Simulation summary

Within RPBE on rescaled r2SCAN geometries, (111) cleavage with C occupying interstitial sites on the fracture plane in CoSi<sub>2</sub> (Fm-3m) (fluorite lattice, C sheet at 2.05 per nm² = 1 per 4 2D primitive cells, neutral cell, interplanar spacing at the cut 1.53 Å, Si termination on both cleaved faces) (remark: not checked against measurements) is found to have a W<sub>sep</sub>(with C) − W<sub>sep</sub>(pure) per C atom for rigid cleavage of -0.35 eV, a maximum traction under rigid separation (estimated at the r2SCAN peak-traction opening) of 24.7 GPa and a peak traction change Δσ<sub>max</sub>/σ<sub>max</sub>,0 relative to the pure crystal (estimated at the r²SCAN peak opening) of -1.9 %.